First-principles data

DFT-PBE gives KLaRuO₄ in No. 107 (+4.5% equibiaxial strain in (001), other strain components zero) a calculated band gap of 0.00 eV. PET-OMat-S (machine-learned potential) gives In₂Ga₂Sb₃P in No. 160 (under biaxial strain of +1% in the (0001) plane) an energy relative to the unstrained cell of 1.593 meV/atom and a mean in-plane stress, positive in tension of 0.841 GPa. DFT (LDA) gives Sr₂TiSnO₆ in No. 123 a lattice constant a of 5.573 Å, a lattice constant c of 3.958 Å, a density of 5.915 g/cm³, a mean distance to the nearest neighbour of 2.111 Å, a shortest distance from O to its first shell of neighbours of 1.920 Å and a longest distance from O to its first shell of neighbours of 2.021 Å. rev-vdW-DF2 predicts that Al₂B₂N₃As in No. 187 has a mean electron mass of 0.16 electron masses. DFT-PBE predicts that Pb₂HfZrO₆ in No. 123 (remark: doubtful) has a mean electron mass of 0.26 electron masses. PBE+D3 predicts that Al4B4Sb5As3 in P3m1 has a calculated band gap of 0.00 eV. DFT-PBE predicts that ordered Hg₃P₀.₅As₁.₅ in No. 166 has a density of states at the Fermi level of 0.429 states/eV per atom. PET-OMat-S+D3(BJ) (machine-learned potential) predicts that PbBi₆Se₁₀ in No. 166 has a shear modulus (Hill average) of 20.02 GPa, a Young's modulus (Hill average) of 51.39 GPa, an elastic constant C11 of 77.06 GPa, an elastic constant C12 of 24.44 GPa, an elastic constant C13 of 27.50 GPa and an elastic constant C33 of 49.51 GPa. MACE-MPA-0 (machine-learned potential) predicts that In4TeSe2S in Cm (remark: without LO-TO splitting) has a top optical phonon of 285 cm⁻¹. In experiments on Si0.5Ge0.5 (alloy, amorphous), the optical gap is 1.45 eV (film, hydrogenated a-Si,Ge:H, about 50 at.% Ge, glow discharge, Tauc plot). GW (G₀W₀@PBE) gives ordered Si₀.₅Ge₀.₅ in No. 160 (under biaxial strain of -0.5% in the (0001) plane) a calculated band gap of 0.86 eV. DFT-PBE gives ScIn2AlO6 in R3 a calculated band gap of 2.44 eV. PET-MAD-S 1.6 (machine-learned potential) gives ordered AlAs₀.₂₅P₀.₇₅ in No. 215 a volume of 21.1 Å³ per atom. DFT-PBEsol gives Ca₂LaGeP in No. 99 an energy of formation of -0.45 eV per atom. DFT-PBEsol gives Ag₂AuNbO₄ in No. 187 (at the lattice parameters of Na₂AuNbO₄) (remark: doubtful: the k-mesh, or the interpolation on it, may be too coarse) a density of states within about 0.2 eV of the Fermi level of 0.170 states/eV per atom. PBE+D3(BJ) gives WMoSe3Te in P3m1 (+2% biaxial strain in the (0001) plane, other dimensions held) (remark: doubtful: the gap is so narrow that the bands may be crossed or inverted) a calculated smallest direct gap of 0.547 eV. DFT-PBE gives NbW2Mo in Pmmm (-1.5% biaxial strain in the (001) plane) a longest distance from Nb to its first shell of neighbours of 2.794 Å and a strain normal to the (001) plane of 1.363 %.